Computed values

We ran PBE+U on GdMn2GeC [Cmcm] and found that its atomic volume is 14.6 Å³/atom.